LiSbS2 (C2/c) by r2SCAN+rVV10 => formation energy -0.8 eV atom⁻¹
NaInS2 (I-42d) by r2SCAN => formation energy -1.1 eV atom⁻¹
Tl2MoO4 (Pna21) by r2SCAN+rVV10 => calculated energy band gap 3.3 eV
NaCuZrS3 (Cmcm) by r2SCAN => D_calc 3.87 g/cm3, formation energy ΔE_cp relative to the most competing phases -17 meV atom⁻¹, cohesive energy 4.67 eV atom⁻¹